Simulation summary

| compound | space group | system | method | remark | result |
|---|---|---|---|---|---|
| LiNiSSe (11-20) surface | P3m1, no. 156 | 3.5 Å film | PBE+rVV10L | - | mean density of states in a window of roughly ±0.2 eV centred on EF 0.620 states/eV per atom |
| HfZrAu4 | C2/m | (100) surface, 8.7 Å film | GGA-PBE | - | mean density of states in a window of roughly ±0.2 eV centred on EF 0.764 states/eV per atom |
| TiGeSi (110) surface | F222, no. 22 | 4.2 Å film | DFT-LDA | - | mean density of states in a window of roughly ±0.2 eV centred on EF 0.512 states/eV per atom |
| 2H-NbS2 | - | - | PBE+D2 | - | mean density of states in a window of roughly ±0.2 eV centred on EF 0.867 states/eV per atom |
| GaAl5As6 (100) surface | C2/m, no. 12 | 20.0 Å film | DFT-LDA | doubtful | mean density of states in a window of roughly ±0.2 eV centred on EF 0.254 states/eV per atom |
| Fe2SSe | P4mm, no. 99 | two-dimensional crystal, 2 layers | rev-vdW-DF2 | doubtful | mean density of states in a window of roughly ±0.2 eV centred on EF 0.615 states/eV per atom |
| In2SbBi | P4mm, no. 99 | two-dimensional crystal, 2 layers | r2SCAN+D3(BJ) | doubtful | mean density of states in a window of roughly ±0.2 eV centred on EF 0.240 states/eV per atom |
| CSi2 | P-3m1, no. 164 | - | rev-vdW-DF2 | - | mean density of states in a window of roughly ±0.2 eV centred on EF 0.206 states/eV per atom |
| W2MoN3 | Cm | (010) surface, 5.7 Å film | GGA-PBE | - | mean density of states in a window of roughly ±0.2 eV centred on EF 0.391 states/eV per atom |
| L10 MnGa | P4/mmm | (110) surface, 3.8 Å film | GGA-PBE | - | mean density of states in a window of roughly ±0.2 eV centred on EF 0.986 states/eV per atom; spin polarisation in the vicinity of the Fermi level -61.45 %; largest atomic spin magnetic moment 3.472 μ_B |
| TiSi2-type TiGe2 (001) surface | - | 8.7 Å film | GGA-PBE | - | mean density of states in a window of roughly ±0.2 eV centred on EF 0.945 states/eV per atom |
| NbSnS2Se2 | Pm | sheet, 1 layer | PBE+D3(BJ) | - | mean density of states in a window of roughly ±0.2 eV centred on EF 0.390 states/eV per atom |